hexagonal Ti(0001)/orthorhombic CsPbBr$_{3}$(010) | r2SCAN+rVV10 with HSE06 band edges (remark: this method failed a lab check: a barrier's change between two metals on one substrate) | p-type Schottky barrier: 0.991 eV
WSi$_{2}$/InAlAs$_{2}$(110) stack | r2SCAN with HSE06 band edges (remark: this method failed a lab check: a barrier's change between two contacts on one III–V crystal; this method failed a lab check: a barrier's change between two nitrides or other such compounds on Si or Ge) | n-type Schottky barrier: 0.403 eV | p-type Schottky barrier: 0.957 eV
double-layer CaPS$_{3}$ | r2SCAN+rVV10 (remark: this method failed a lab check: work of separation) | W$_{sep}$: 0.195 J/m²
cubic SrTiO$_{3}$(100)/trigonal La$_{2}$O$_{2}$S(01$\bar{1}$1) heterostructure | r2SCAN+rVV10 with HSE06 band edges | valence band offset ΔE$_{v}$ (positive if lower in La$_{2}$O$_{2}$S): -0.710 eV | conduction band offset ΔE$_{c}$ (positive if lower in La$_{2}$O$_{2}$S): -1.46 eV
F-43m AlSb(110) on Fm-3m MgO(100) | r2SCAN+rVV10 with HSE06 band edges | valence band offset ΔE$_{v}$ (positive if lower in MgO): 3.47 eV | conduction band offset ΔE$_{c}$ (positive if lower in MgO): -1.67 eV
I4/mcm CuAl2(110) on Fm-3m K2Te(111) | r2SCAN+rVV10 (remark: this method failed a lab check: work of separation) | ideal work of separation: 0.382 J/m²
F-43m CuBr(100) on Cmcm AgCuS(010) | r2SCAN+rVV10 | ideal work of separation: 0.757 J/m² | shortest interatomic distance across the interface: 2.15 Å | interface dipole (ID): 0.227 eV
rhombohedral Bi(01$\bar{1}$2) on top of cubic CaSe(100) | r2SCAN+rVV10 | shortest interatomic distance across the interface: 3.51 Å | interface dipole (ID): 0.439 eV
Nb(110)/Al$_{2}$O$_{3}$(100) (β-gallia structure) | r2SCAN+rVV10 (remark: this method failed a lab check: a work of adhesion's change between two substrates) | ideal work of separation: 0.840 J/m² | effective work of adhesion min(W$_{sep}$, 2γ_metal): 0.842 J/m² | Young–Dupré contact angle: 131 degrees
orthorhombic YAlO$_{3}$(001) on top of rhombohedral GeTe(11$\bar{2}$0) | r2SCAN+rVV10 | ideal work of separation: 0.563 J/m² | shortest interatomic distance across the interface: 1.98 Å | interface dipole (ID): -0.928 eV
monoclinic HfPbO$_{4}$ (space group P2/c, No. 13) | DFT (r2SCAN) | bulk elastic modulus: 161 GPa
TiNi9Ge2 (space group P4/mmm) | DFT (r2SCAN) | V/N: 11.1 A^3/atom